{"formula": "ScSiIO6", "sg": "P312", "xc": "DFT (r2SCAN)", "remark": "doubtful: two programs disagree under PBEsol", "formation energy [eV per atom]": -1.81}